Calculated properties

gas-phase reaction of IrCl₃ with HI giving the oxidative-addition product IrHCl₃I by PW6B95-D3(BJ)//ωB97X-D3(BJ) (remark: the same calculation in ωB97M-V missed its lab check on transition metals' reaction enthalpies; strong spin-orbit coupling is left out) → reaction enthalpy at 298 K -71.3 kJ/mol
hydroxylated bixbyite Y2O3(111), with 3.1 bridging OH per nm², reaction O-H* + YCp3 → O-Y(C5H5)2* + CpH (first ligand exchange), 1.94 nm² cell by ωB97M-V//r²SCAN+rVV10 (remark: not checked against measurements) → adsorption energy before reaction (negative if bound) -1.65 eV, reaction energy (from the separated reactants to the separated products) -0.75 eV, reaction energy (from the separated reactants to the separated products, at the best site found) -0.81 eV, reaction energy (from the separated reactants to the adsorbed products, before desorption) -1.26 eV, desorption energy of the gaseous product 0.51 eV
thermal ALD of W on W(110) from W((CH3)3CN)2(N(CH3)2)2, then Al(CH3)3, doses: 10 Pa for 2 s then 100 Pa for 10 s, with 5 s purges by a mean-field microkinetic model on r²SCAN+rVV10//rev-vdW-DF2 (worse than guessing on published processes) (remark: this model missed its lab check; the model has no sink for the precursor's carbon, so any that stays limits growth; no growth of W, with solid C favoured; that may be false, as this functional puts deposition too far uphill) → net W growth per cycle (100 °C) 0.00 atoms/nm², net W growth per cycle (200 °C) 0.00 atoms/nm², net W growth per cycle (300 °C) 0.00 atoms/nm², net W growth per cycle (400 °C) 0.00 atoms/nm²
GaAs (space group F-43m), Mn on Ga's site at the As core of the Lomer edge dislocation, Burgers vector 1/2⟨110⟩, line along ⟨110⟩, glide plane (001), core structure: 5/7 ring, one defect per 16.0 Å of line by r2SCAN (remark: not checked against measurements; the crystal between the cell's cores is strongly sheared) → transition level above the bulk valence band (0/-1, in the bulk) 0.11 eV
clean Ru(0001) surface, band of the Si-H stretch of SiH bonded to three Ru (one mode per cell) at the reacting site before the step Cl* + SiH3* → SiH3Cl (earlier: SiH3Cl dissociates at its bond to Cl), cell area 1.0 nm² by PBEsol → mean length of the stretching bonds 1.498 Å
bare θ-TaN(0001), ending in Ta, ordered monolayer of the carboxylic acid C5H10O2 (R-COOH → RCOO* + ½ H2, R = butyl), 5.38 molecules per nm², 2 per cell by BEEF-vdW on rev-vdW-DF2 geometries (remark: this kind of calculation missed its lab check; such changes were mostly too negative; a carboxylate has bent over, and binds through its carbon too) → change in work function on coating -1.59 eV
five-coordinate site of α-AlF₃(011̄2), ligand transfer F* + BCl3 → Cl* + BFCl2, which hands Cl to a top Al atom (originally bonded to 5 F; already with 1 Cl in place of as many F), 1.92 nm² surface cell by rev-vdW-DF2//r²SCAN+rVV10 (remark: not checked against measurements; other bonds change too; the ligand ends on another atom) → reaction energy (from the most strongly bound state found to the separated products) 0.91 eV
fluorinated monoclinic HfO2(-111), with 18.3 F per nm², ligand transfer F* + TiCl4 → Cl* + TiFCl3, which hands Cl to a top Hf atom (originally bonded to 5 F and 3 O; already with 2 Cl in place of as many F; already 2.8 Å from its original site), 1.31 nm² cell by rev-vdW-DF2//r²SCAN+rVV10 (remark: not checked against measurements; a ligand has nearly transferred in the adsorbed state; the starting surface has a lower form; the surface is metastable, as it has a lower form) → adsorption energy before reaction (negative if bound) -0.71 eV
CHCHCCHCHCO(a) → CHCHCCHCH(a) + CO(a) on the rhodium (100) surface by harmonic transition-state theory on r²SCAN+rVV10//rev-vdW-DF2 (remark: the same calculation in rev-vdW-DF2 missed its lab check on barriers) → log10 of the forward rate constant in s⁻¹ (200 °C) 7.5, log10 of the forward rate constant in s⁻¹ (300 °C) 8.7, log10 of the forward rate constant in s⁻¹ (400 °C) 9.5, log10 of the backward rate constant in s⁻¹ (300 °C, per site at unit coverages) 2.0
polar orthorhombic (Pca21) HfO₂ with Be on 3.12% of the cation sites and compensating vacancies on 1.56% of the O sites, 0% biaxial strain relative to the polar phase's (111) plane, lowest-energy orientation for this phase, one Hf₃₁BeO₆₃ SQS cell by HSE06 on r²SCAN+rVV10 geometries (remark: not checked against measurements) → highest filled level relative to the polar Pca21 film's (aligned at the anions) 0.00 eV, lowest empty level relative to the polar Pca21 film's (aligned at the anions) 0.00 eV
surface step Pt(CH₃)F₅* + H* → PtF₅* + CH₄* on the (111) face of platinum by harmonic transition-state theory on rev-vdW-DF2 (remark: this method missed its lab check on barriers; the saddle is only one stage's, and another may be higher; DFT didn't follow the whole path) → log10 of the forward rate constant in s⁻¹ (200 °C, per site at unit coverages) -6.5, log10 of the forward rate constant in s⁻¹ (300 °C, per site at unit coverages) -3.2, log10 of the forward rate constant in s⁻¹ (400 °C, per site at unit coverages) -0.9, log10 of the backward rate constant in s⁻¹ (300 °C, per site at unit coverages) -2.9
bare Cu(110) surface, ordered monolayer of the amine C18H39N (R-NH2 → RNH2*, R = octadecyl), 5.58 molecules/nm², 1 per cell by optB88-vdW on rev-vdW-DF2 geometries (remark: this kind of calculation missed its lab check; such changes were mostly too negative; noisy by about 0.05 eV; a thicker slab binds a little more weakly) → change in work function on coating -2.74 eV
Ga-Zn-O in the amorphous phase (Ga:Zn at. ratio 2:1), Ga atom (with a share of the trapped electrons; neighbours O at 1.93, 1.94 and 1.96 Å; nearest metal Ga at 2.58 Å; 3.93 Å from the defect) at interstitial H (charge -1; as a hydroxyl; nearest metals Ga at 2.5 Å, Zn at 2.5 Å, Zn at 2.5 Å, Ga at 3.0 Å and Ga at 3.0 Å) by r²SCAN ΔSCF (remark: not checked against measurements; a learned potential made the glass; metals trap two of the electrons; includes a lasting rearrangement of the glass; without the cell's charged background, about 0.2 eV higher per unit of positive charge) → core-level Ga 2p binding-energy shift (relative to its element's mean in the defect-free film) 0.01 eV
α-Ga₂O₃, W substitutional on Ga (W_Ga), charge state +3 by PBEsol (partly with r²SCAN force constants) + T-matrix (remark: not checked against measurements; the defect's scattering is probably a little low; a charged defect's resonance can depend on the cell's size) → lowest resonant phonon-scattering frequency (sharp or broad, from the scattering phase shifts) 2.6 THz
Cl transfer from adsorbed SiBr₃Cl to the Mo/Si-terminated tetragonal MoSi₂(110) surface to give SiBr₃* and Cl* by RPBE//rev-vdW-DF2 (remark: not checked against measurements) → reaction energy (each species adsorbed separately) -0.48 eV
alpha-GaN, defect pair of a P substitutional on N and a P substitutional on N (P_N–P_N), charge +1, spin 1/2, about Cs symmetry, nucleus: Ga with 2 N at 1.87 Å and 2 P at 2.23 Å, 2.23 Å from the atom with the most spin by DD-PBE0 on HSE06 geometries (remark: this charge is never the stable one; the sign means little, as η is near 1) → quadrupole coupling eQVzz/h of ⁶⁹Ga 36.3 MHz